We ran DFT-PBEsol on neutral interstitial S (S_i) in tetragonal ordered In0.5Ga0.5S (I4/mcm) (32-site supercell) and found that its electronic DOS in a window of about ±0.4 eV centered on the Fermi energy is 0.118 states/eV per atom.

We ran r²SCAN+SOC on Zn substituting for Ti (ZnTi) in L21 TiCu2Al (on 1 of 8 sublattice sites) and found that its electronic DOS in a window of about ±0.4 eV centered on the Fermi energy is 0.385 states/eV per atom.

We ran AM05 on Pt substituting for Au (PtAu) in rhombohedral Mg4AuZn3 (R-3m) (on 1 of 4 sublattice sites) and found that its electronic DOS in a window of about ±0.4 eV centered on the Fermi energy is 0.304 states/eV per atom.

When Cm3CdO4 (R-3m) is calculated with DFT-r2SCAN (remark: doubtful), the electronic DOS in a window of about ±0.4 eV centered on the Fermi energy is 0.321 states/eV per atom.

When neutral O at an interstitial site (O_i) in tetragonal HfFe2B2 (I4/mmm) (40-site supercell) is calculated with DFT-PBEsol, the electronic DOS in a window of about ±0.4 eV centered on the Fermi energy is 0.648 states/eV per atom, the electron spin polarization in an energy window around E_F is 0.81 %, the total spin magnetic moment of the cell is 2.412 μB and the largest local spin magnetic moment μ_spin is 1.333 μB.

We ran DFT-HSE06 on Cr substituting for W (CrW) (site 3 of 4) in orthorhombic W2TiMoSi4 (Pmm2) (on 1 of 8 sublattice sites) and found that its electronic DOS in a window of about ±0.4 eV centered on the Fermi energy is 0.346 states/eV per atom.

We ran DFT (LDA) on a neutral Pd vacancy defect (VPd) in tetragonal Ti4Fe3Pd (P4/mmm) (32-site supercell) and found that its electronic DOS in a window of about ±0.4 eV centered on the Fermi energy is 0.949 states/eV per atom, its electron spin polarization in an energy window around E_F is 4.98 %, its total spin magnetic moment of the cell is 0.669 μB and its largest local spin magnetic moment μ_spin is 0.199 μB.

We ran DFT-PBEsol on a neutral Ir vacancy defect (VIr) (12-fold site) in hexagonal CrIr2 (P-62m) (27-site supercell) and found that its electronic DOS in a window of about ±0.4 eV centered on the Fermi energy is 0.998 states/eV per atom.

We ran DFT-PBEsol on Sr substituting for Nb (SrNb) in cubic Nb3Sn (on 1 of 24 sublattice sites) and found that its electronic DOS in a window of about ±0.4 eV centered on the Fermi energy is 1.064 states/eV per atom.

We ran DFT-r2SCAN on monoclinic Ba3Pd7In2 (C2/m) and found that its electronic DOS in a window of about ±0.4 eV centered on the Fermi energy is 0.418 states/eV per atom.

We ran rVV10 on Ag substituting for Ni (AgNi) in cubic MgNi2Sb (Fm-3m) (on 1 of 16 sublattice sites) and found that its electronic DOS in a window of about ±0.4 eV centered on the Fermi energy is 0.445 states/eV per atom.

We ran r²SCAN+D3(BJ)-ATM on a neutral O vacancy defect (VO) (site 6 of 8) in monoclinic NbTi3O8 (Cm) (36-site supercell) and found that its electronic DOS in a window of about ±0.4 eV centered on the Fermi energy is 0.458 states/eV per atom.

We ran DFT-HSE06 on Co substituting for Ni (CoNi) in tetragonal PtPdNi2Si2 (P4mm) (on 1 of 8 sublattice sites) and found that its electronic DOS in a window of about ±0.4 eV centered on the Fermi energy is 0.113 states/eV per atom.

When hexagonal CuZn15 (P-6m2) is calculated with HISS, the electronic DOS in a window of about ±0.4 eV centered on the Fermi energy is 0.139 states/eV per atom.

When P substituting for As (PAs) (site 3 of 3) in orthorhombic Ba2Au3CuAs4 (C222) (on 1 of 12 sublattice sites) is calculated with DFT-HSE06, the electronic DOS in a window of about ±0.4 eV centered on the Fermi energy is 0.297 states/eV per atom.

When Nb (Im-3m) is calculated with optB88-vdW, the electronic DOS in a window of about ±0.4 eV centered on the Fermi energy is 1.465 states/eV per atom.

We ran DFT-PBEsol on neutral H at an interstitial site (H_i) in tetragonal Sr2Zn3Ga5 (P-4m2) (30-site supercell) (remark: doubtful) and found that its electronic DOS in a window of about ±0.4 eV centered on the Fermi energy is 0.294 states/eV per atom.

When a neutral Al-on-Cu antisite (next to 1 Al, 3 Co and 8 Cu) in Co2PtCu12Al (C2/m) (32-atom cell) is calculated with DFT-PBEsol, the electronic DOS in a window of about ±0.4 eV centered on the Fermi energy is 0.631 states/eV per atom, the electron spin polarization in an energy window around E_F is -42.89 %, the total spin magnetic moment of the cell is 4.531 μB and the largest local spin magnetic moment μ_spin is 1.332 μB.

When Ir substituting for Co (next to 8 Fe and 4 Pt) in Fe6Co3Pt4Ni3 (Cmmm) (1 in 6) is calculated with DFT-PBEsol, the electronic DOS in a window of about ±0.4 eV centered on the Fermi energy is 0.923 states/eV per atom, the electron spin polarization in an energy window around E_F is -30.07 %, the total spin magnetic moment of the cell is 48.51 μB and the largest local spin magnetic moment μ_spin is 2.817 μB.

When Ba substituting for Ca (BaCa) in tetragonal CaIrFeGe2 (I-4m2) (on 1 of 5 sublattice sites) is calculated with DFT-PBEsol (remark: doubtful), the electronic DOS in a window of about ±0.4 eV centered on the Fermi energy is 0.685 states/eV per atom, the electron spin polarization in an energy window around E_F is -29.04 %, the total spin magnetic moment of the cell is 2.868 μB and the largest local spin magnetic moment μ_spin is 1.020 μB.

When delta-AuSn (P63/mmc) is calculated with mBEEF, the electronic DOS in a window of about ±0.4 eV centered on the Fermi energy is 0.297 states/eV per atom.

We ran DFT-HSE06 on Li substituting for Cu (next to 10 Cu and 2 Rh) in RhCu8 (I4/mmm) (1 in 24) and found that its electronic DOS in a window of about ±0.4 eV centered on the Fermi energy is 0.279 states/eV per atom.

We ran rev-vdW-DF2 on S substituting for P (SP) (next to 3 B) in rhombohedral InBP2 (R3m) (25% S doping) and found that its electronic DOS in a window of about ±0.4 eV centered on the Fermi energy is 0.242 states/eV per atom.

When Pd substituting for Mo in A15 Mo3Pt (Pm-3n) (4.17% Pd) is calculated with DFT-PBEsol (remark: doubtful), the electronic DOS in a window of about ±0.4 eV centered on the Fermi energy is 0.934 states/eV per atom.